GaAuMgSr (R3m) | HSE12 (remark: doubtful) | average Fermi velocity 6.287 10⁵ m/s
AuHf (P4/nmm), on the lattice of TaAu | PBEsol (remark: doubtful) | average Fermi velocity 3.927 10⁵ m/s
Al2AgAu (P4/mmm) | HSEsol (remark: doubtful) | average Fermi velocity 10.99 10⁵ m/s
ZnZrSb2 (Amm2) | SCAN (remark: doubtful) | average Fermi velocity 5.591 10⁵ m/s
SnInSb (P3m1), on the lattice of AuSnSb | LDA (remark: doubtful) | average Fermi velocity 9.616 10⁵ m/s
ScZrRuCu (P4mm) | r²SCAN+rVV10 (remark: doubtful) | average Fermi velocity 4.087 10⁵ m/s
RuLu2Ca (P4/mmm), on the lattice of CaY2Ru | HSE06 (remark: doubtful) | average Fermi velocity 5.039 10⁵ m/s
SnGaYAl (Pmmm) | HSE06 | average Fermi velocity 7.470 10⁵ m/s
BaIrNiCu (R3m), -0.8% biaxial strain in the (0001) plane | r²SCAN+rVV10 (remark: doubtful) | average Fermi velocity 3.253 10⁵ m/s
CdAuNi2 (P4/mmm) | LDA | average Fermi velocity 2.749 10⁵ m/s
Ti (P6/mmm), -2.4% uniaxial strain along [1-100] | AM05 | average Fermi velocity 2.253 10⁵ m/s
CoMoNbTi (F-43m) | SCAN (remark: doubtful) | average Fermi velocity 4.145 10⁵ m/s
L12 MnNi3 (Pm-3m), on the lattice of Ni3Pd | PBEsol (remark: doubtful) | average Fermi velocity 2.272 10⁵ m/s
RhTi2 (I4/mmm), -1.2% biaxial strain in the (001) plane | SG4 | average Fermi velocity 4.328 10⁵ m/s | total energy per atom referenced to zero strain 4.636 meV/atom | average in-plane stress (tensile positive) -3.673 GPa
WTa (Fd-3m), on the lattice of WMo | PBEsol (remark: doubtful) | average Fermi velocity 7.585 10⁵ m/s
AuMoTiHf (P4mm) | LDA | average Fermi velocity 3.889 10⁵ m/s
SnAgCa2 (P4/mmm) | r²SCAN+SOC (remark: doubtful) | average Fermi velocity 7.215 10⁵ m/s
AlCuW2 (Pmmm) | PBEsol (remark: doubtful) | average Fermi velocity 4.356 10⁵ m/s
Cu3Li (Pm-3m), +2.4% shear strain between [110] and [001] | WC (remark: doubtful) | average Fermi velocity 7.311 10⁵ m/s
AlGaSr2 (R3m) | optB88-vdW (remark: doubtful) | average Fermi velocity 3.111 10⁵ m/s
AlWTaTi (F-43m) | LDA | average Fermi velocity 2.133 10⁵ m/s | VRH shear modulus G 60.11 GPa | Young's modulus (Voigt–Reuss–Hill average) 163.9 GPa | c11 242.5 GPa | c12 179.2 GPa | c44 92.21 GPa
CdAgZr2 (P4/mmm), on the lattice of Zr2AgZn | PBEsol | average Fermi velocity 3.899 10⁵ m/s
WCo2Ni (P4/mmm) | r2SCAN | average Fermi velocity 2.455 10⁵ m/s
PtZn2 (I4/mmm), on the lattice of PtAu2 | r2SCAN (remark: doubtful) | average Fermi velocity 8.677 10⁵ m/s
AlMoNbW (P4mm) | vdW-DF3-opt1 (remark: doubtful) | average Fermi velocity 2.872 10⁵ m/s
CuSn2 (R-3m), on the lattice of AuSn2 | r²SCAN+rVV10 (remark: doubtful) | average Fermi velocity 9.297 10⁵ m/s
InSn3 (I4/mmm) | WC | average Fermi velocity 12.24 10⁵ m/s
Mo2RuNb (F-43m) | LDA (remark: doubtful) | average Fermi velocity 3.352 10⁵ m/s
InPd2Au (I4/mmm) | r²SCAN+D3(BJ)-ATM (remark: doubtful) | average Fermi velocity 10.35 10⁵ m/s
ZnTaSi2 (P4/mmm) | rev-vdW-DF2 (remark: doubtful) | average Fermi velocity 5.430 10⁵ m/s
GaAgZn2 (P4/mmm) | LDA (remark: doubtful) | average Fermi velocity 10.81 10⁵ m/s
AlMo (Fd-3m) | HSE06 (remark: doubtful) | average Fermi velocity 5.580 10⁵ m/s